{"formula": "2H-aluminum nitride", "case": "Be–C defect pair (Be_Al–C_N), charge 0, C3v symmetry", "xc": "RPBE at r²SCAN's lattice", "average distance between the defect Be atom and 3 neighboring N atoms [angstrom]": 1.712, "average distance between the defect C atom and 3 neighboring Al atoms [angstrom]": 1.929}